{"compound": "BaScSe2", "space_group": "#166", "method": "GGA-PBEsol", "remark": "doubtful", "ρ_0λ along c [10⁻¹⁶ Ω m²]": 19.95}
{"compound": "Pt2Cu", "space_group": "#194", "method": "r²SCAN", "ρ_0λ along c [10⁻¹⁶ Ω m²]": 7.669}
{"compound": "Hf2PdAl3", "space_group": "R-3m", "method": "r²SCAN", "ρ_0λ along c [10⁻¹⁶ Ω m²]": 11.70}
{"compound": "ScInN", "space_group": "R-3m", "method": "r²SCAN", "ρ_0λ along c [10⁻¹⁶ Ω m²]": 25.34}
{"compound": "Mo2Si", "space_group": "#129", "system": "constrained to the Ti2Si lattice", "method": "GGA-PBEsol", "ρ_0λ along c [10⁻¹⁶ Ω m²]": 27.88}
{"compound": "Au2AgCu2Sn", "space_group": "#115", "method": "r²SCAN", "ρ_0λ along c [10⁻¹⁶ Ω m²]": 13.80}
{"compound": "HfZrLiAg", "space_group": "P4mm", "method": "r²SCAN", "ρ_0λ along c [10⁻¹⁶ Ω m²]": 24.08}
{"compound": "Sr4CuAu", "space_group": "#123", "method": "r²SCAN", "remark": "doubtful", "ρ_0λ along c [10⁻¹⁶ Ω m²]": 16.92}